monoclinic HfO2 in P21/c, interstitial Cu, in the lowest form on its migration path
functional: DFT-PBEsol
remark: a rival form or path lies close; the supercell may bias an open shell's anisotropy; not checked against measurements
minimum eigenvalue of the elastic dipole tensor P(q = +2), electron chemical potential at the VBM (positive for a defect that expands the host): 1.6 eV
intermediate principal value of the force dipole tensor (elastic dipole, positive for dilation of the crystal) in the +2 charge state, EF at the valence band top: 8.2 eV
elastic dipole tensor, max. principal value (q = +2, EF at VBM, > 0 for expansion): 12.3 eV

regular Si-O bond near the interface of monoclinic HfO2(001) on amorphous SiO2, 0.6 Å into the amorphous SiO2 from interface 1, total charge 0, reaction: Si-O + H2 → Si-H + H-O
functional: r2SCAN+rVV10
remark: one path at one site in one model; the bonds that change differ from those named; may include a change elsewhere in the stack; more than one step, with one saddle converged; not checked against measurements
TS energy referenced to the separated reactants, neutral site and gas-phase H2: 2.17 eV